First-principles data

When O in a subsurface interstitial site below the Si-terminated (011) face of RhSi in the MnP structure (b < a < c, O adlayer at 10.1 nm⁻² (8/cell), most weakly held adatom, most stable site in the 2.15–4.3 Å depth range, coadsorbed atoms left on the surface) is calculated with RPBE on rescaled rev-vdW-DF2 geometries (remark: the same calculation in rev-vdW-DF2 missed its lab check on pure metals; the layer reconstructs the surface, and other reconstructions may be lower; a whole plane shifted sideways, so it may depend on the slab's size; reference state: metastable, as a structure with a displaced host atom lies over 1 eV lower), the E_rel with respect to O_ads is 0.81 eV.